cubic BaO3Os by vdW-DF → D(E) averaged from about 0.4 eV below to about 0.4 eV above E_F 0.653 states/eV per atom, electron spin polarization in an energy window around E_F -2.48 %, highest spin moment of any atom 0.433 μ_B
MgRh2 [P63/mmc, No. 194], (10-10)-oriented surface, 4.4 Å thin film by HSE → D(E) averaged from about 0.2 eV below to about 0.2 eV above E_F 0.603 states/eV per atom
P4Se3Y8 [C2/m, No. 12], neutral P-site vacancy (V(P)) (site 3 of 3), 30 atoms per supercell by LDA → D(E) averaged from about 0.4 eV below to about 0.4 eV above E_F 0.449 states/eV per atom
CaNi4Sn2 [I4/mcm, No. 140], (1 0 1)-oriented surface, 10.9 Å thin film by LDA (remark: doubtful: it includes the strain energy of another functional's geometry) → surface energy σ 1.52 J m-2
CrMo4V8 [C2/m, No. 12], (1 0 0)-oriented surface, 8.5 Å thin film by WC → WF 3.45 eV
Cd2S3Se3Zn4 [Cm, No. 8] by r2SCAN+rVV10 → calculated energy band gap 1.57 eV
Ge2SeTe, Br substituting for Se in a sheet, under +0.75% of biaxial strain in its plane, 25% Br by LDA (remark: doubtful) → WF 3.65 eV
AuSn4, (010) film, about 12 Å thick, with Sb for the outermost Sn by HISS → calculated energy band gap 0.00 eV
HfMoN [P4/nmm, No. 129], (1 0 0)-oriented surface, 9.5 Å thin film by r²SCAN → WF 3.46 eV
double perovskite InO6ReSr2 by GGA-PBEsol → longitudinal acoustic velocity (polycrystalline average) 5.734 km/s, v_t (polycrystal) 2.916 km/s, θ_D^el 413.2 K
2H-WTe2 [P63/mmc] by r2SCAN+rVV10 → VRH shear modulus G 32.55 GPa, E_Hill 76.95 GPa, second-order elastic constant C11 139.5 GPa, second-order elastic constant C12 26.77 GPa, second-order elastic constant C13 11.13 GPa, second-order elastic constant C33 44.32 GPa [measured: WTe2 (Pmn21): Young's modulus 149.1 GPa (monolayer)]
AuGa3Ge2La3 [P31m, No. 157], Hg at the Au position (Hg(Au)), 1 out of 6 by PET-OMAD-S (machine-learned potential) → energy of substitution 0.91 eV
SrAuBi [P63mc] by r²SCAN → calculated energy band gap 0.00 eV
CoCu2Ni3 [Pmn21, No. 31] by r²SCAN → incompressibility 194 GPa
lanthanum sulfide [C2/m, No. 12], (0 1 0)-oriented surface, 6.3 Å thin film by HSE → mean nearest-neighbor separation 2.766 Å, film thickness t from the outermost nuclear positions 4.059 Å, minimum distance between any two atoms 2.732 Å
AlFeMn2 [F-43m, No. 216], neutral Al antisite on the Mn site (Al(Mn)) (next to 4 Fe and 4 Mn), 32 atoms per supercell by r²SCAN (remark: doubtful: a reported test of magnetic order or of stability may not show what is said of it) → net magnetic moment of the simulation cell (spin only) 69.02 μ_B, highest spin moment of any atom 3.565 μ_B